Simulation summary

r²SCAN+rVV10 run on Pb5Bi4Ge2Te13 [P-1] finished: B0 = 32 GPa
DFT-r2SCAN run on SrMg2Sb2 [P-3m1] finished: B0 = 41 GPa
DFT-r2SCAN run on InTiS2 [P6_3/mmc] finished: B0 = 47 GPa
r²SCAN+D4 run on Zr4N3Cl2 [P-3m1] finished: B0 = 70 GPa
r²SCAN+U run on Cs3CuO3 [P-1] finished: B0 = 30 GPa
r²SCAN+rVV10 run on PdZrS2 [P3m1] finished: B0 = 108 GPa
DFT-r2SCAN run on Cs4Tl2Ti2O7 [P2_1/c] finished: B0 = 21 GPa
DFT-r2SCAN run on LuBO3 [C2/c] finished: B0 = 131 GPa
r²SCAN+rVV10 run on Na5(IO3)4F·2H2O [I4] finished: B0 = 19 GPa
DFT-r2SCAN run on GaAlI4 [P212121] finished: B0 = 5 GPa
DFT-r2SCAN run on SrLaFe9Pt3InSb36 [P3] finished: B0 = 95 GPa
DFT-r2SCAN run on CaCoGe [P4/nmm] finished: B0 = 65 GPa
DFT-r2SCAN run on LiAu7 [Fm-3m] finished: B0 = 134 GPa
DFT-r2SCAN run on ordered Mg0.25Zn0.75O [P-43m] finished: B0 = 143 GPa
r²SCAN+rVV10 run on Hf4S7Cl [P3m1] finished: B0 = 39 GPa
r²SCAN+U run on Sr2Pb2CePrCu3O10 [Cm] finished: B0 = 110 GPa
DFT-r2SCAN run on Ga5Sb4P [I-4] finished: B0 = 59 GPa
DFT-r2SCAN run on RhTiSbO6 [P4_2nm] finished: B0 = 230 GPa
DFT-r2SCAN run on NaPtGa2Al4 [P4/mmm] finished: B0 = 80 GPa
r²SCAN+U run on Ag4NiCo2MnO8 [P2/m] finished: B0 = 160 GPa
DFT-r2SCAN run on C1b MnNiSb finished: B0 = 111 GPa
r²SCAN+U run on Zn2Mo3O8 [P63mc] finished: B0 = 191 GPa
r²SCAN+U run on SrCrO2 [P4/mmm] finished: B0 = 119 GPa
r²SCAN+rVV10 run on Ag3AuGa4Te8 [P1] finished: B0 = 51 GPa